compound & space group & case & theory & remark & result \\
\hline
GaAs & F-43m & Ni migration by the interstitial mechanism, zinc-blende, charge 0 & r²SCAN & - & migration barrier for 3D diffusion 0.46 eV \\
Sr2Zr3O8 & C2/m & interstitial Sr & r2SCAN with HSE06 band edges & further charges may be stable & (+2/+1) level relative to the valence band maximum 4.51 eV; (+2/+1) level's depth below the conduction band minimum 0.99 eV \\
monoclinic ZrO2 & P21/c & P on Zr's site, in the growth that favours it most & r2SCAN with HSE06 band edges & - & ΔHf (EF = E_VBM + Eg/2) 2.16 eV \\
α-Al2O3 & R-3c & germanium–silicon defect pair (Ge_Al–Si_Al) & HSE & - & metastable (−1/−2) level relative to the valence band maximum 6.13 eV; metastable (−1/−2) level's depth below the conduction band minimum 1.98 eV \\
CaH2P2O7 & C2/c & hydrogen self-interstitial (H_i), at the defect's most favorable μ limit & r2SCAN with HSE06 band edges & - & ΔHf (EF = E_VBM + Eg/2) 1.36 eV \\
Ti3O3N2 & Cmcm & O on N's site & HSE & further charges may be stable & (+1/0) level relative to the valence band maximum 2.72 eV; (+1/0) level's depth below the conduction band minimum 0.01 eV \\
ZrRh & Pnma & (100) surface, ending in Rh over Zr & r²SCAN & - & isotropic part of the surface stress tensor (positive for tension) 2.0 N/m \\
bixbyite Sc2O3 & - & migration of the carbon interstitial, 2- charge state & HSE & - & migration barrier for 3D diffusion 2.05 eV \\
Li2Pd & P6/mmm & neutral lithium vacancy (V_Li), Li-rich & r²SCAN & Another defect let the crystal relax to a form that is 4 meV per atom lower, so the crystal may be unstable, though in a metal so small a gain may come from the sampling of k-points & energy of formation 0.20 eV \\
Sr2Zr7O16 & R-3 & (01-12) surface, ending in half a plane of ZrO2 over O, from the bulk band edges & r²SCAN & - & VBM depth below vacuum 6.47 eV \\
Cs2MoS4 & Pnma & (100) facet, terminated by CsS over CsS2, from the bulk band edges & r2SCAN+rVV10 & - & conduction band minimum below the vacuum level 3.33 eV \\
A15 V3Sb & - & (211) facet, terminated by V over VSb & r²SCAN & - & change in distance of the outermost V atoms from the slab midplane on relaxation -0.33 Å \\
Fe3Al2Si3 & P-1 & aluminum vacancy (V_Al), 2i site at (0.41, 0.67, 0.05), under the growth conditions most favorable for the defect & r2SCAN with HSE06 band edges & - & ΔHf (EF = E_VBM + Eg/2) 1.59 eV \\
AlxGa1−xN (x = 0.633) & P6_3mc & random substitutional alloy & HSE & - & calculated VBM–CBM gap 4.60 eV \\
Ca2Hf3O8 & C2/m & (110) facet, terminated by O over O and Ca & r²SCAN & - & change in distance of the outermost O atoms from the slab midplane on relaxation -0.12 Å \\
CuNbO3 & C2/m & copper self-interstitial (Cu_i) & HSE & further charges may be stable & (+2/+1) level relative to the valence band maximum 0.13 eV; (+2/+1) level's depth below the conduction band minimum 2.07 eV \\
Mn3Ru3ZnP4 & P-6m2 & (11-20) surface, ending in P over Ru & r²SCAN & - & sphere-integrated magnetic moment of the topmost manganese atoms 3.41 Bohr magnetons \\
MoxW1−xSe2 (x = 0.943) & R3m & random substitutional alloy & r2SCAN+rVV10 & - & mixing energy per atom (ΔE_mix) -0.3 meV per atom; interaction parameter Ω -0.017 eV per shared site; D_calc 6.93 g/cm^3; volume in excess of the Vegard's law prediction 0.1 % \\
SrIrIn4 & Pmma & (100) surface, ending in In over In and SrIrIn & r²SCAN & - & WF 4.23 eV \\
Ba3Si4 & P4_2/mnm & (001) facet, terminated by a half layer of Ba over Ba & r²SCAN & - & change in distance of the outermost Ba atoms from the slab midplane on relaxation -0.18 Å \\
ordered Cd0.75Zn0.25Te & P-43m & (100) facet, terminated by a half layer of Cd over 2 Te & r2SCAN+rVV10 & - & isotropic part of the surface stress tensor (positive for tension) 0.1 N/m \\
ferroelectric orthorhombic HfO2 & - & titanium–hydrogen defect pair (Ti_Hf–H_i) & HSE & - & (−2/−3) level relative to the valence band maximum 5.23 eV; (−2/−3) level's depth below the conduction band minimum 0.85 eV \\
Ba2Bi2O5 & P2_1/c & nitrogen replacing oxygen (N_O), 2a (0, 0, 0) & r2SCAN with HSE06 band edges & further charges may be stable & emission linewidth at 300 K for electron capture by the 0 charge state 0.50 eV \\
ordered In0.5Al0.5N & I-42d & oxygen replacing nitrogen (O_N) & HSE & - & (+1/0) level relative to the valence band maximum 2.51 eV; (+1/0) level's depth below the conduction band minimum 0.03 eV \\